Calculated properties

## MnGeO$_4$ (space group No. 65)
RPBE results
remark: not the ground state; doubtful: it includes the strain energy of another functional's geometry
energy of formation: -1.4 eV/atom

## Pt2AgIn (space group P4/mmm)
PBEsol results
density: 15.59 g/cm³
mean distance to the nearest neighbour: 2.824 Å
lattice constant a: 4.099 Å
lattice constant c: 3.885 Å
mean distance from the Ag site to its 12 nearest neighbours: 2.849 Å

## Hf$_2$ZrTiO$_8$ (space group No. 6), -3% (001) biaxial strain
PBEsol results
energy relative to the unstrained cell: 14.84 meV/atom
mean in-plane stress, positive in tension: -7.240 GPa

## Al$_8$N$_5$P$_3$ (space group No. 156)
SevenNet-0 (machine-learned potential) results
remark: doubtful: it includes the strain energy of another functional's geometry
energy of formation: -0.5 eV/atom